r2SCAN+rVV10 predicts that PbInSeI in R3m has an E_f of -0.5 eV atom⁻¹.
r2SCAN gives the hafnium tin oxide HfSnO₄ in Cmmm an E_f of -2.8 eV atom⁻¹.
r2SCAN predicts that Li5Zn2Ni3In5O15 in Cmcm has an E_f of -1.7 eV atom⁻¹.
r2SCAN predicts that intermetallic HfPd₂Au₃ in P4/mmm has an E_f of -0.5 eV atom⁻¹.
r2SCAN+rVV10 predicts that A15 Nb₃Bi has an E_f of -0.1 eV atom⁻¹.
r2SCAN+U gives the potassium gallium vanadium oxide KGaV₂O₇ in P2₁/c an E_f of -2.3 eV atom⁻¹.
r2SCANh gives the titanium tin oxide TiSn₇O₁₆ in Immm an E_f of -2.0 eV atom⁻¹.
r2SCAN gives ordered K₀.₅Na₀.₅SbO₃ in R3̄ an E_f of -1.8 eV atom⁻¹.
HSE06 gives ordered KTa₀.₅Nb₀.₅O₃ in R3m an E_f of -2.7 eV atom⁻¹.
r2SCAN predicts that LaMo6S8 in R-3 has an E_f of -1.1 eV atom⁻¹.
r2SCAN+U gives MgV3O6 in P1 an E_f of -2.5 eV atom⁻¹.
r2SCAN predicts that ThAsH in P63/mmc has an E_f of -1.3 eV atom⁻¹.
r2SCAN+rVV10 predicts that the hafnium tin sulfide HfSn₃S₆ in R3m has an E_f of -0.8 eV atom⁻¹.
r2SCAN gives Ho3MnNi4Sb4 in P-43m an E_f of -0.8 eV atom⁻¹.
r2SCAN+U predicts that the strontium tungsten oxide Sr₅W₃O₁₄ in P2₁/c has an E_f of -2.8 eV atom⁻¹.
r2SCAN predicts that the titanium vanadium molybdenum silicide TiV₃Mo₂Si₂ in C2 has an E_f of -0.5 eV atom⁻¹.